InMnBiO5 (Pbam) (temperature: 300, mass of: In, mass: 27.0) was studied in Boltzmann equation in r2SCAN+U, with In's mass set to 27, where its mean relative phonon linewidth at 300 K (BTE, r2SCAN+U, one element's mass changed) equals 2.17 %, its off-diagonal fraction of the phonon thermal conductivity at 300 K in an r2SCAN+U BTE calculation with the mass of one atomic species changed equals 13.62 %, its 4ph share of the total scattering rate of heat-carrying phonons at 300 K (r2SCAN+U phonon BTE, mass substitution on one element) equals 7.6 % and its κ-weighted median phonon MFP at 300 K with mass substitution on one element (Boltzmann transport, r2SCAN with Hubbard U) equals 38.0 nm.

MnPd3O6 (Cmmm) (temperature: 300, mass of: O, mass: 32.0) was studied in Boltzmann equation in r2SCAN+U, with O's mass set to 32, where its mean relative phonon linewidth at 300 K (BTE, r2SCAN+U, one element's mass changed) equals 0.91 %, its off-diagonal fraction of the phonon thermal conductivity at 300 K in an r2SCAN+U BTE calculation with the mass of one atomic species changed equals 1.67 %, its 4ph share of the total scattering rate of heat-carrying phonons at 300 K (r2SCAN+U phonon BTE, mass substitution on one element) equals 7.5 % and its κ-weighted median phonon MFP at 300 K with mass substitution on one element (Boltzmann transport, r2SCAN with Hubbard U) equals 59.5 nm.

Within Boltzmann equation in r2SCAN+U, with As's mass set to 50.9, CoAs2O6 (P-31m) (temperature: 300, grain: 50, mass of: As, mass: 50.9) is found to have a mean relative phonon linewidth at 300 K (BTE, r2SCAN+U, one element's mass changed) of 0.82 %, an off-diagonal fraction of the phonon thermal conductivity at 300 K in an r2SCAN+U BTE calculation with the mass of one atomic species changed of 1.74 %, a 4ph share of the total scattering rate of heat-carrying phonons at 300 K (r2SCAN+U phonon BTE, mass substitution on one element) of 5.0 % and a κ-weighted median phonon MFP at 300 K with mass substitution on one element (Boltzmann transport, r2SCAN with Hubbard U) of 35.7 nm.

gamma-Ni2SiO4 (temperature: 300, mass of: Si, mass: 72.6) was studied in Boltzmann equation in r2SCAN+U, with Si's mass set to 72.6, where its mean relative phonon linewidth at 300 K (BTE, r2SCAN+U, one element's mass changed) equals 1.01 %, its off-diagonal fraction of the phonon thermal conductivity at 300 K in an r2SCAN+U BTE calculation with the mass of one atomic species changed equals 2.35 %, its 4ph share of the total scattering rate of heat-carrying phonons at 300 K (r2SCAN+U phonon BTE, mass substitution on one element) equals 3.0 % and its κ-weighted median phonon MFP at 300 K with mass substitution on one element (Boltzmann transport, r2SCAN with Hubbard U) equals 106.8 nm.

MgMo2O4 (Fd-3m) (temperature: 300, grain: 50, mass of: Mo, mass: 27.0) was studied in Boltzmann equation in r2SCAN+U, with Mo's mass set to 27, where its mean relative phonon linewidth at 300 K (BTE, r2SCAN+U, one element's mass changed) equals 0.45 %, its off-diagonal fraction of the phonon thermal conductivity at 300 K in an r2SCAN+U BTE calculation with the mass of one atomic species changed equals 2.44 %, its 4ph share of the total scattering rate of heat-carrying phonons at 300 K (r2SCAN+U phonon BTE, mass substitution on one element) equals 11.5 % and its κ-weighted median phonon MFP at 300 K with mass substitution on one element (Boltzmann transport, r2SCAN with Hubbard U) equals 84.9 nm.

Within Boltzmann equation in r2SCAN+U, with P's mass set to 121.8, CrLaPO6 (Cc) (temperature: 300, mass of: P, mass: 121.8) is found to have a mean relative phonon linewidth at 300 K (BTE, r2SCAN+U, one element's mass changed) of 2.75 %, an off-diagonal fraction of the phonon thermal conductivity at 300 K in an r2SCAN+U BTE calculation with the mass of one atomic species changed of 12.71 %, a 4ph share of the total scattering rate of heat-carrying phonons at 300 K (r2SCAN+U phonon BTE, mass substitution on one element) of 4.7 % and a κ-weighted median phonon MFP at 300 K with mass substitution on one element (Boltzmann transport, r2SCAN with Hubbard U) of 18.1 nm.

Within Boltzmann equation in r2SCAN+U, with O's mass set to 55, tetragonal spinel Mn2CoO4 (temperature: 300, mass of: O, mass: 55.0) is found to have a mean relative phonon linewidth at 300 K (BTE, r2SCAN+U, one element's mass changed) of 0.89 %, an off-diagonal fraction of the phonon thermal conductivity at 300 K in an r2SCAN+U BTE calculation with the mass of one atomic species changed of 3.68 %, a 4ph share of the total scattering rate of heat-carrying phonons at 300 K (r2SCAN+U phonon BTE, mass substitution on one element) of 7.1 % and a κ-weighted median phonon MFP at 300 K with mass substitution on one element (Boltzmann transport, r2SCAN with Hubbard U) of 46.5 nm.

Within Boltzmann equation in r2SCAN+U, with Bi's mass set to 65, BiNiO5As (P-1) (temperature: 300, mass of: Bi, mass: 65.0) is found to have a mean relative phonon linewidth at 300 K (BTE, r2SCAN+U, one element's mass changed) of 1.95 %, an off-diagonal fraction of the phonon thermal conductivity at 300 K in an r2SCAN+U BTE calculation with the mass of one atomic species changed of 5.52 %, a 4ph share of the total scattering rate of heat-carrying phonons at 300 K (r2SCAN+U phonon BTE, mass substitution on one element) of 5.3 % and a κ-weighted median phonon MFP at 300 K with mass substitution on one element (Boltzmann transport, r2SCAN with Hubbard U) of 43.5 nm.